Calculated properties

Formula; System; Functional; Remark; Result
SiO* on Ni/Si-terminated NiSi(111); -; rev-vdW-DF2; -; "minimum bond length from adsorbed-species oxygen to surface silicon 1.71 Å; shortest Si-Si bond length at the adsorbate/surface interface 2.32 Å; minimum bond length from adsorbed-species silicon to surface nickel 2.39 Å; d(O–Si) in the adsorbate 1.70 Å"
CH3O on the Si-terminated (10-12) surface of TaSi2; -; rev-vdW-DF2; -; "minimum bond length from adsorbed-species oxygen to surface silicon 1.73 Å; minimum bond length from adsorbed-species oxygen to surface tantalum 2.22 Å; d(C–H) in the adsorbate 1.10 Å; d(C–O) in the adsorbate 1.44 Å"
PO* on Co/Si-terminated CoSi(100); -; rev-vdW-DF2; -; "minimum bond length from adsorbed-species oxygen to surface silicon 1.72 Å; minimum bond length from adsorbed-species oxygen to surface cobalt 2.18 Å; minimum bond length from adsorbed-species phosphorus to surface cobalt 2.21 Å; minimum bond length from adsorbed-species phosphorus to surface silicon 2.40 Å; d(O–P) in the adsorbate 1.82 Å"
atomic O adsorbed on dried amorphous SiO2, with strained, exposed Si and 1.4 free OH per nm²; coverage of 0.69 nm⁻²; r2SCAN+rVV10; "one small patch, and a learned potential made the glass; the surface is metastable, as it has a lower form; a bond of the surface opens"; "min. d(O–Si), adsorbate O to surface Si 1.67 Å; shortest O–O adsorbate–surface bond 1.49 Å"
O* on Co/Si-terminated CoSi2(110); -; rev-vdW-DF2; -; minimum bond length from adsorbed-species oxygen to surface silicon 1.70 Å